Computed values

Q: What does DFT-r2SCAN give for ScCo₂Zn₄ (I4/mmm, no. 139)?
A: The first-neighbor distance r(Co–Co) is 2.41 Å, the first-neighbor distance r(Zn–Zn) is 2.47 Å and the nearest-neighbour Sc–Zn distance is 2.73 Å.